Calculated properties

m-ZrO$_{2}$, point defect Ir$_{Zr}$, total magnetic moment 2 μB for q = +1 and 1 μB for q = 0 by HISS (remark: the spin is unsure; the host also self-traps holes; such barriers missed their lab check, and real ones can be far lower) => Marcus-theory energy barrier to hole capture, initial charge 0 0.35 eV
otherwise H-covered Si(110), band of the Si-H stretch of SiH bonded to three Si (4 modes per cell) beside the reacting site before the step SnCl4(g) → SnCl3* + Cl* (at two bonded surface atoms (bare Si and bare Si)), 1.3 nm² cell by DFT-PBEsol => average bond length for the stretching mode 1.509 angstrom
hydroxylated α-Al2O3(0001), with 15.3 bridging OH per nm², C atom (in CH3AlClO3; bonded to 3 H and O) of the adsorbed product of the step O-AlMeCl* + O3 → O-AlCl(OOOMe)* (earlier: AlMe2Cl monomer binds at O-H and loses Me as CH4), coverage 0.73 per nm² by PBEsol ΔSCF on r2SCAN+rVV10 geometries (remark: its lab check passed, but had no case like this; the product may have lower forms) => C 1s core-level binding energy (CLBE, from the surface's pre-adsorption vacuum level, aligned to one measured peak) 290.45 eV
amorphous HfO2 on monolayer WSe2, Hf atom (bonded to 6 O at 1.94 to 2.55 Å; 1.9 Å from the defect's centre; 2.4 Å into the amorphous HfO2 from the interface) at an O vacancy (charge 0; 4.2 Å into the amorphous HfO2 from the interface) in a stack by PBEsol ΔSCF on HSE06+D3(BJ) geometries (remark: atoms' shifts narrowly missed their lab check; one small model of the interface; the frozen core made Hf's shifts 21% too large in test molecules) => Hf 4f core-level shift with respect to the mean binding energy in the interior of a-HfO$_{2}$ without the defect -0.71 eV, initial-state contribution to the Hf 4f core-level shift relative to the mean line position inside defect-free amorphous HfO$_{2}$ -0.32 eV, Hf 4f CLS, screening part (ref. mean line inside defect-free a-HfO$_{2}$) -0.39 eV
GaSb, point defect Ti$_{Ga}$, ground-state structure at each charge state q by DFT-HSE06 (remark: not checked against measurements) => ΔV$_{rel}$ (q = -1, E$_{F}$ = E$_{V}$) 9.6 Å^3, relaxation volume for q = -1, E$_{F}$ at the CBM -14.9 Å^3, ∂E^f/∂ε$_{biax}$, (001) plane, tensile ε > 0, q = -1, E$_{F}$ = VBM -37 meV/%, ∂E$_{form}$/∂ε for [110] uniaxial loading with free lateral relaxation, tensile strain positive, charge -1, Fermi energy at the VBM -18 meV/%
F on O's site in amorphous In-Ga-Zn oxide (In:Ga:Zn = 10:1:1), mean over sites by HSE06 + transition-state theory with r2SCAN prefactors (remark: a learned potential made the glass; not checked against measurements; a lower hop is often missed; one hop doesn't show how mobile it is) => log10 ν for the lowest-barrier F move to another site, ν in s⁻¹, q = +1, at 100 °C -10.1, log10 ν for the lowest-barrier F move to another site, ν in s⁻¹, q = +1, at 250 °C -3.4, log10 ν for the lowest-barrier F move to another site, ν in s⁻¹, q = +1, at 400 °C 0.4
amorphous In-Ga-Zn oxide (In:Ga:Zn = 2:3:1), Ga atom (bonded to 4 O; 3.80 Å from the defect) at an O vacancy with one H 2.0 Å away (charge -1; as H on metal; the missing O was bonded to 1 In and 2 Ga; the metals nearest to the vacant site are In at 1.5 Å, Ga at 2.0 Å, Ga at 2.6 Å, Zn at 3.3 Å and Ga at 3.4 Å) by DFT-r2SCAN (remark: such values missed their lab check; a learned potential made the glass; it may ionize in a larger cell; metals trap two of the electrons, and in HSE06 such forms are almost never as stable as charge +1) => ⁷¹Ga C_Q 28.1 MHz, quadrupolar asymmetry 0.50
hexagonal La$_{2}$O$_{3}$, point defect Mn$_{La}$, charge -1, spin 5/2, about C3v symmetry, nucleus: O with 5 La at 2.43 to 2.81 Å, 3.4 Å from the atom with the most spin, mean of 3 alike by r2SCAN on HSE06 geometries => nuclear quadrupole coupling constant of ¹⁷O 1.02 MHz, net spin within the atom's Voronoi cell 0.012 electrons
AlN(10-10) slab with a single H adsorbed on every top-layer N and a single NH$_{2}$ on every top-layer Al, band of the N-C stretch of CH3 bonded to N (mixed with the N-C stretch of CH2 bonded to C and N; C-C stretch of CH3 bonded to C; the highest in wavenumber of 3 such; one mode per cell) at the reacting site after the step N-H* + Hf(NEtMe)4 → N-Hf(NEtMe)3* + HNEtMe, 0.9 nm² supercell by r2SCAN+rVV10 (remark: noisy force constants; the product may have lower forms) => harmonic normal-mode frequency 1139 cm^-1
reaction Cu(hfac)(vtms)* → Cu(vtms)* + hfac* on Al-terminated θ-CuAl2(001) precovered with 5.5 C2H5 per nm², 1.83 nm² cell, hfac: hexafluoroacetylacetonate, vtms: vinyltrimethylsilane, SiC5H12 by RPBE//rev-vdW-DF2 (remark: the surface itself rearranges; the layer rearranges into a higher form than its reference, and a lower one may exist; any barrier to entering the layer is left out; no saddle was found on the path) => energy of the highest point on the proposed path relative to the gas-phase reactant 4.25 eV
aqueous [WO(C2H4NO2)(OH)2(H2O)], distorted octahedral, doublet, ligand bound by 1 amine N and 1 carboxyl O; ligand, in any protonation state: glycinate by ωB97M-V/SMD//B3LYP-D4 with no outer waters => W–O(carboxy) WBI 0.47, WBI of the W–N bond to the ligand's amino group 0.26, W–oxo bond order (Wiberg) 1.74, lowest W–OH Wiberg bond index 0.75, maximum tungsten–hydroxide bond order (Wiberg) 0.80, tungsten–water Wiberg bond order (WBO) 0.32
the reaction chd* → cyclo[CH2CHCHCHCHCH]* + H* on Ru(0001) precovered with 1.3 dmpd per nm², 1.59 nm² cell, chd: 1,3-cyclohexadiene, dmpd: 2,4-dimethylpentadienyl by harmonic transition-state theory on optB88-vdW//rev-vdW-DF2 (remark: the same calculation in rev-vdW-DF2 missed its lab check on clean surfaces' barriers; may be too fast, as any rise to the separated fragments isn't counted) => log10 of the forward rate constant in s⁻¹ at 200 °C 11.7, log10 of the forward rate constant in s⁻¹ at 300 °C 11.9, log10 of the forward rate constant in s⁻¹ at 400 °C 12.0
wurtzite AlN with Be on 12.5% of the cation sites and Ti on 12.5% of the cation sites, stress-free, one quasi-random Al36Be6Ti6N48 cell, uniform polarization reversal through the layered hexagonal structure by HSE06 on r2SCAN+rVV10 geometries (remark: not checked against measurements) => energy barrier to polarisation reversal, ΔE$_{b}$ 146.2 meV per formula unit
the gas-phase dissociative electron attachment e⁻ + MnCp(CO)2(NH3) → Mn(CO)2(NH3) + Cp⁻ by r2SCAN-D4//ωB97X-D3(BJ) (remark: not checked against measurements; the double hybrid and the other functionals disagree) => thermochemical onset at 0 K 2.45 eV
breaking of the Si-O bond in Si(OH)F$_{2}$-OH with H$_{2}$PO$_{4}$⁻ as the aqueous etching species, 3 extra explicit H2O, [etchant] = 1 M, associative pathway by PBE0-D3(BJ)/SMD//B3LYP-D4 (remark: this method missed its lab check) => Δ‡G at 25 °C (greatest increase from the reactants or any preceding local minimum) 46.5 kJ mol⁻¹, log10 k (Eyring, per bond, k in s⁻¹, 25 °C, 1 M etchant) 4.6
VN (No. 187), vacancy-assisted nickel migration, N-site substitutional–vacancy pair, vacancy also on the N site by DFT-r2SCAN => net Bader charge of the Ni atom in the transition state -0.76 e, m_Ni at the TS 0 Bohr magnetons, relaxation volume at the saddle point 11.7 Å^3, closest Ni-V contact in the saddle-point configuration 2.13 angstrom, closest Ni-N contact in the saddle-point configuration 2.66 angstrom
Li-Y codoped zincblende ZnO with 8.33% and 8.33% of the cations replaced, respectively, fully relaxed, single Zn$_{40}$Li$_{4}$Y$_{4}$O$_{48}$ SQS by r2SCAN+rVV10 => effective coordination number of O 3.9, mean O bond length 1.981 angstrom
TiN(100) (clean surface), C atom (in C6H14N; bonded to H, N and 2 C; one of 2 alike) of the adsorbed product of the step SiH3(NiPr2) → SiH3* + NiPr2*, surface concentration Γ = 0.86 nm⁻² by r2SCAN ΔSCF on r2SCAN+rVV10 geometries (remark: not checked against measurements; the product may have lower forms) => initial-state part of the C 1s shift (relative to C bonded to H, N and 2 C in gaseous SiH3(NiPr2), after adding the adsorbate-free surface's work function) -0.48 eV
CaMgSi$_{2}$O$_{6}$ with an amorphous structure, reaction Ca-O + NH3 → Ca-NH2 + H-O of one molecule with one Ca-O bond, at one 2.38 Å bond chosen for a low-lying TS, where the attacked Ca has 5 O neighbors and the leaving O has 1 Si and 3 Ca, at 112°, 118° and 136° to the bond by transition-state theory on r2SCAN+rVV10 (remark: not checked against measurements; a learned potential made the glass; other bonds change too; the search is unsure in glasses with a metal; no tunnelling or back reaction) => log10 of the rate constant in s⁻¹ from the pre-reaction complex at 400 °C 7.5, log10 per-bond rate (s⁻¹, equilibrated with 1 bar of gas, 400 °C) -1.5, log10 of the rate constant in s⁻¹ from the pre-reaction complex at 900 °C 10.1, log10 per-bond rate (s⁻¹, equilibrated with 1 bar of gas, 900 °C) 1.4
reaction Ir(MeCp)(chd)* + O* → Ir(chd)* + cyclo[C(CH3)(O)CHCHCHCH]* on Ir(111) precovered with 7.4 O per nm², 1.61 nm² cell, chd: 1,3-cyclohexadiene by harmonic transition-state theory on RPBE//rev-vdW-DF2 (remark: an adsorbed state may be short-lived; the path may rise further; only an estimate, as no saddle converged; may be too fast, as any rise to the separated fragments isn't counted) => 200 °C forward rate constant per site at unit coverages, log10(k/s⁻¹) -6.5, 300 °C forward rate constant per site at unit coverages, log10(k/s⁻¹) -2.9, 400 °C forward rate constant per site at unit coverages, log10(k/s⁻¹) -0.4
fluorinated monoclinic HfO2(001), with 7.6 bridging F per nm², surface Hf atom (bonded to 4 O, 2 F and H; 1.1 Å below the adsorbate-free surface's top heavy atom) beside intact adsorbed SiH4, coverage 0.95 per nm² by r2SCAN+rVV10 (remark: one of several forms of this termination; the surface is metastable, as it has a lower form) => Hf-O bond length (min) 1.93 angstrom, longest Hf-O bond distance 2.19 angstrom, Hf-F bond length (min) 2.09 angstrom, longest Hf-F bond distance 2.14 angstrom, length of the Hf–H bond 2.27 angstrom
gaseous NbF5(CO), name: carbonylpentafluoroniobium by binary-encounter-Bethe (BEB) theory on G0W0 levels//ωB97X-D3(BJ) (remark: not checked against measurements) => total electron-impact ionization cross section Q$_{ion}$(15 eV) 0.0170 Å², total electron-impact ionization cross section Q$_{ion}$(20 eV) 1.61 Å², total electron-impact ionization cross section Q$_{ion}$(30 eV) 5.39 Å², total electron-impact ionization cross section Q$_{ion}$(50 eV) 9.50 Å², total electron-impact ionization cross section Q$_{ion}$(70 eV) 11.3 Å², total electron-impact ionization cross section Q$_{ion}$(100 eV) 12.2 Å²
alpha-quartz SiO$_{2}$, (C$_{O}$ + K$_{i}$) complex, ground-state structure at each charge state q by DD-r2SCAN (remark: not checked against measurements) => ΔV$_{rel}$ (q = -1, E$_{F}$ = E$_{V}$) 30.1 Å^3, relaxation volume for q = -1, E$_{F}$ at the CBM 9.5 Å^3, ∂E^f/∂ε$_{biax}$, (001) plane, tensile ε > 0, q = -1, E$_{F}$ = VBM -134 meV/%, lowest slope of formation energy vs. tensile strain among defect orientations, uniaxial stress along [100], charge -1, Fermi level at the valence band maximum -83 meV/%, max. dE_f/dε over orientations (uniaxial stress ∥ [100], tensile ε > 0, q = -1, E$_{F}$ = E$_{VBM}$) -20 meV/%
O interstitial near the SiO$_{2}$/Si$_{3}$N$_{4}$ interface, 0.5 Å deep in the amorphous SiO$_{2}$ measured from interface #2, number of Si bonds 2 for charge +2 e and 2 for charge -2 e by DFT-HSE06 (remark: one site in one model) => spin-only total magnetic moment of the supercell, charge state +1 1 Bohr magnetons, nearest-neighbour distance of the O atom (O–Si), q = +1 1.605 angstrom, q$_{IAO}$(O), charge state +1 -0.88 e, Hirshfeld spin on the main spin-bearing atom, N, q = +1 0.37 Bohr magnetons